First-principles data

According to r2SCAN ΔSCF on r2SCAN+rVV10 geometries, an O atom (bonded to C, and to Zr of the surface) of intact adsorbed tricarbonyl(1,3-cyclohexadiene)ruthenium on hydroxylated m-ZrO2(-111) at a bridging OH coverage of 4.5 nm⁻² (coverage 0.75 per nm²) (remark: its lab check passed, but had no case like this) has an EB(O 1s) (adsorbate-free surface E_vac = 0, calibrated to one experimental line) of 538.67 eV, a binding energy offset of the oxygen 1s photoemission peak from the substrate's own peak of 4.01 eV, an initial-state part of BE(O 1s) − BE(substrate O 1s) of 3.21 eV and an O 1s final-state shift vs. the substrate line of 0.80 eV.
According to HSE06 ΔSCF on r2SCAN+rVV10 geometries, a surface O atom (bonded to Si, and to Ge of the adsorbate; level with the adsorbate-free surface's top heavy atom; one of 2 alike) beside the adsorbed product of the step O-H* + O-GeCl3* → (O)2GeCl2* + HCl (earlier: GeCl4 binds at O-H and loses Cl as HCl) on amorphous SiO2 bearing 4.1 OH groups per square nanometer (coverage 0.69 per nm²) (remark: its lab check passed, but had no case like this; one small patch, and a learned potential made the glass; the surface is metastable, as it has a lower form; the product may have lower forms) has an EB(O 1s) (adsorbate-free surface E_vac = 0, calibrated to one experimental line) of 538.10 eV and a binding energy offset of the oxygen 1s photoemission peak from the substrate's own peak of -0.07 eV.
According to HSE06 ΔSCF on r2SCAN+rVV10 geometries, a surface O atom (bonded to 2 Al, and to Al of the adsorbate; accepting an H bond from O; 0.1 Å above the adsorbate-free surface's top heavy atom) beside the adsorbed product of the step O-AlEt2* + H2O2 → O-AlEt(OEt)* + H2O (earlier: AlEt3 monomer binds at O-H and loses Et as C2H6) on hydroxyl-terminated α-Al2O3(0001) at a bridging OH coverage of 15.3 nm⁻² (coverage 0.73 per nm²) (remark: its lab check passed, but had no case like this; the product may have lower forms) has an EB(O 1s) (adsorbate-free surface E_vac = 0, calibrated to one experimental line) of 533.97 eV and a binding energy offset of the oxygen 1s photoemission peak from the substrate's own peak of -0.19 eV.
At the PBEsol ΔSCF on r2SCAN+rVV10 geometries level, a surface O atom (bonded to H and Zn, and to Ti of the adsorbate; accepting an H bond from O; 0.1 Å above the adsorbate-free surface's top heavy atom) beside the adsorbed product of the step O-H* + TiCl4 → O-TiCl3* + HCl on hydroxylated wurtzite ZnO(10-10), with 3.0 terminal OH, 3.0 bridging OH and 3.0 H2O per nm² (coverage 0.75 per nm²) (remark: its lab check passed, but had no case like this; the product may have lower forms) shows an EB(O 1s) (adsorbate-free surface E_vac = 0, calibrated to one experimental line) of 536.33 eV and a binding energy offset of the oxygen 1s photoemission peak from the substrate's own peak of 1.28 eV.
At the HSE06 ΔSCF on r2SCAN+rVV10 geometries level, an O atom (in C9H21O3Ti; bonded to C and Ti; one of 2 alike) of the adsorbed product of the step O-H* + Ti(OiPr)4 → O-Ti(OiPr)3* + iPrOH on hydroxylated monoclinic HfO2(-111), with 2.3 terminal OH, 2.3 bridging OH and 2.3 H2O per nm² (coverage 0.76 per nm²) (remark: its lab check passed, but had no case like this; the product may have lower forms) shows an EB(O 1s) (adsorbate-free surface E_vac = 0, calibrated to one experimental line) of 535.75 eV and a binding energy offset of the oxygen 1s photoemission peak from the substrate's own peak of 1.03 eV.
At the PBEsol ΔSCF on r2SCAN+rVV10 geometries level, an O atom (in C2H3O2; bonded to C; accepting an H bond from N) of reacted acetic acid (split into C2H3O2 (on Si) and H (on N)) on a-Si3N4 whose surface holds 4.3 F and 4.3 NH per nm² (coverage 0.86 per nm²) (remark: its lab check passed, but had no case like this; one small patch, and a learned potential made the glass; the surface is metastable, as it has a lower form; other products may be lower) shows an EB(O 1s) (adsorbate-free surface E_vac = 0, calibrated to one experimental line) of 537.12 eV.
At the PBEsol ΔSCF on r2SCAN+rVV10 geometries level, a surface O atom (bonded to H and Ta, and to Al of the adsorbate; 2.2 Å below the adsorbate-free surface's top heavy atom) beside the adsorbed product of the step O-AlEt2* + H2O → O-AlEt(OH)* + C2H6 (earlier: AlEt3 monomer binds at O-H and loses Et as C2H6) on amorphous Ta2O5 bearing 4.7 OH groups per square nanometer (coverage 0.79 per nm²) (remark: its lab check passed, but had no case like this; one small patch, and a learned potential made the glass; the surface is metastable, as it has a lower form; the product may have lower forms) shows an EB(O 1s) (adsorbate-free surface E_vac = 0, calibrated to one experimental line) of 536.59 eV and a binding energy offset of the oxygen 1s photoemission peak from the substrate's own peak of 1.24 eV.
At the r2SCAN ΔSCF on r2SCAN+rVV10 geometries level, an O atom (in C4O4W; bonded to C, and to 2 W of the surface) of the adsorbed product of the step W(CO)5* → W(CO)4* + CO* (earlier: W(CO)6 dissociates at its bond to CO) on bare W(110) (coverage 0.88 per nm²) (remark: its lab check passed, but had no case like this; the product may have lower forms) shows an EB(O 1s) (EF = 0, calibrated to one experimental line) of 531.12 eV.
According to r2SCAN ΔSCF on r2SCAN+rVV10 geometries, an O atom (in ClMoO2; bonded to Mo) of reacted MoO2Cl2 (split into ClMoO2 (on O and Ti) and Cl (on Ti)) on clean rutile TiO2(110) surface (coverage 0.87 per nm²) (remark: its lab check passed, but had no case like this; other products may be lower) has an EB(O 1s) (adsorbate-free surface E_vac = 0, calibrated to one experimental line) of 537.11 eV, a binding energy offset of the oxygen 1s photoemission peak from the substrate's own peak of 1.05 eV, an initial-state part of BE(O 1s) − BE(substrate O 1s) of 0.74 eV and an O 1s final-state shift vs. the substrate line of 0.31 eV.
At the r2SCAN ΔSCF on r2SCAN+rVV10 geometries level, an O atom (bonded to H and C, and to La of the surface) of intact adsorbed acetic acid on clean hexagonal La2O3(0001) (coverage 0.83 per nm²) (remark: its lab check passed, but had no case like this; at best metastable, as a reacted form is lower; a little less sure, as it converged slowly) shows an EB(O 1s) (adsorbate-free surface E_vac = 0, calibrated to one experimental line) of 536.95 eV.
At the LAK ΔSCF on r2SCAN geometries level, an added O atom (bonded to 1 Hf at 2.07 Å and 4 Ta at 2.16 to 2.64 Å; 0.9 Å outside the electrode's outer plane) at O on N's site (0.9 Å outside the electrode's outer plane) in a stack of amorphous HfO2 between TaN(001) electrodes with 4.8 more O per nm² (remark: atoms' shifts narrowly missed their lab check; one small model of the interface; the stack has a lower, rebuilt form; the oxide's binding energies are probably too high) shows an O 1s core-electron binding energy (CEBE) from the Fermi level, with one-line calibration to experiment of 530.98 eV.
According to HSE06 ΔSCF on r2SCAN+rVV10 geometries, a surface O atom (bonded to 2 Ga, and to Ga of the adsorbate; 1.7 Å below the adsorbate-free surface's top heavy atom) beside the adsorbed product of the step O-GaEt2* + O3 → O-GaEt(CH2CH2-OOOH)* (earlier: GaEt3 binds at O-H and loses Et as C2H6) on hydroxylated β-Ga2O3(010) at a terminal OH coverage of 5.8 nm⁻² and a bridging OH coverage of 5.8 nm⁻² (coverage 0.73 per nm²) (remark: its lab check passed, but had no case like this; the product may have lower forms) has an EB(O 1s) (adsorbate-free surface E_vac = 0, calibrated to one experimental line) of 535.88 eV and a binding energy offset of the oxygen 1s photoemission peak from the substrate's own peak of 0.12 eV.
According to r2SCAN ΔSCF on r2SCAN+rVV10 geometries, an O atom (in C11H10Co2O5; bonded to C; O-C 1.14 Å) of the adsorbed product of the step CCTBA → CO* + C11H10Co2O5* (CCTBA dissociates at its Co-C bond) on clean Co(0001) surface (coverage 1.19 per nm²) (remark: its lab check passed, but had no case like this; the product may have lower forms; a charge-transfer final state, so the main line may lie higher) has an EB(O 1s) (EF = 0, calibrated to one experimental line) of 532.66 eV.
At the r2SCAN ΔSCF on r2SCAN+rVV10 geometries level, a surface O atom (bonded to 2 Sn, and to Zn of the adsorbate; 0.7 Å below the adsorbate-free surface's top heavy atom) beside the adsorbed product of the step O-H* + ZnEt2 → O-ZnEt* + C2H6 on hydroxylated rutile SnO2(110) (OH_t 4.7 nm⁻², OH_br 4.7 nm⁻²) (coverage 0.78 per nm²) (remark: its lab check passed, but had no case like this; the product may have lower forms) shows an EB(O 1s) (adsorbate-free surface E_vac = 0, calibrated to one experimental line) of 535.78 eV, a binding energy offset of the oxygen 1s photoemission peak from the substrate's own peak of -0.23 eV, an initial-state part of BE(O 1s) − BE(substrate O 1s) of -0.31 eV and an O 1s final-state shift vs. the substrate line of 0.08 eV.
At the r2SCAN ΔSCF on r2SCAN+rVV10 geometries level, an O atom (bonded to H and P; one of 2 alike) of intact adsorbed BuPO3H2 on clean Mo(110) surface (coverage 0.65 per nm²) (remark: its lab check passed, but had no case like this) shows an EB(O 1s) (EF = 0, calibrated to one experimental line) of 533.27 eV.
At the r2SCAN ΔSCF on r2SCAN+rVV10 geometries level, an O atom (bonded to C, and to Ga of the surface; accepting an H bond from O) of intact adsorbed hexafluoroacetylacetone (enol) on pristine In0.5Ga0.5As(110) (coverage 0.69 per nm²) (remark: its lab check passed, but had no case like this; the alloy is an ordered stand-in) shows an EB(O 1s) (adsorbate-free surface E_vac = 0, calibrated to one experimental line) of 536.28 eV.
At the PBEsol ΔSCF on r2SCAN+rVV10 geometries level, an O atom (bonded to C and Ti) of intact adsorbed Ti(OiPr)4 on bare Ru(0001) (coverage 0.63 per nm²) (remark: its lab check passed, but had no case like this; a charge-transfer final state, so the main line may lie higher) shows an EB(O 1s) (EF = 0, calibrated to one experimental line) of 531.40 eV.
According to r2SCAN ΔSCF on r2SCAN+rVV10 geometries, an O atom (in O4Ru; bonded to Ru, and to Si of the surface; O-Ru 2.04 Å, O-surface Si 1.60 Å; one of 2 alike) of reacted RuO4 (inserted into a surface Si-Si bond) on adsorbate-free Si(100) with buckled Si-Si dimers in a p(2×2) arrangement (coverage 0.85 per nm²) (remark: its lab check passed, but had no case like this; other products may be lower) has an EB(O 1s) (adsorbate-free surface E_vac = 0, calibrated to one experimental line) of 534.78 eV.
According to RPBE ΔSCF on r2SCAN+rVV10 geometries, an O atom (bonded to H and O, and to Cu of the surface; one of 2 alike) of intact adsorbed H2O2 on clean Cu(100) surface (coverage 0.99 per nm²) (remark: at best metastable, as a reacted form is lower) has an EB(O 1s) (EF = 0, calibrated to one experimental line) of 532.21 eV.
At the RPBE ΔSCF on r2SCAN+rVV10 geometries level, an O atom (in C5MoO5; bonded to C; O-C 1.13 Å) of reacted Mo(CO)6 (split into C5MoO5 (on Pt) and CO (on Pt)) on bare Pt(111) (coverage 0.94 per nm²) (remark: its lab check passed, but had no case like this; other products may be lower; a charge-transfer final state, so the main line may lie higher) shows an EB(O 1s) (EF = 0, calibrated to one experimental line) of 532.55 eV.
According to PBEsol ΔSCF on r2SCAN+rVV10 geometries, an O atom (bonded to 2 O) of intact adsorbed O3 on pristine GaN(10-10) (coverage 1.01 per nm²) (remark: its lab check passed, but had no case like this; at best metastable, as a reacted form is lower; less sure, as electrons probably drifted into a level that the hole pulls down) has an EB(O 1s) (adsorbate-free surface E_vac = 0, calibrated to one experimental line) of 538.41 eV.
According to RPBE ΔSCF on r2SCAN+rVV10 geometries, a surface O atom (bonded to H and Ir, and to Si of the adsorbate; 1.1 Å above the adsorbate-free surface's top heavy atom) beside reacted SiH2(NMe2)2 (split into C4H12N2Si (on Ir and O), H (on O) and H (on Ir)) on Ir(111), with a quarter layer of O in fcc hollows (2×2) (coverage 0.98 per nm²) (remark: its lab check passed, but had no case like this; other products may be lower) has an EB(O 1s) (EF = 0, calibrated to one experimental line) of 531.93 eV.
According to HSE06 ΔSCF on r2SCAN+rVV10 geometries, a surface O atom (bonded to In, and to Ti of the adsorbate; 0.6 Å above the adsorbate-free surface's top heavy atom) beside the adsorbed product of the step O-H* + Ti(OiPr)4 → O-Ti(OiPr)3* + iPrOH on hydroxylated bixbyite In2O3(111) surface with 3.4 bridging OH groups per nm² (coverage 0.56 per nm²) (remark: its lab check passed, but had no case like this; the product may have lower forms) has an EB(O 1s) (adsorbate-free surface E_vac = 0, calibrated to one experimental line) of 534.45 eV and a binding energy offset of the oxygen 1s photoemission peak from the substrate's own peak of 0.62 eV.